[DFT-HSE06] HgMg₅O₆ [P2/m]: calculated smallest direct gap = 3.102 eV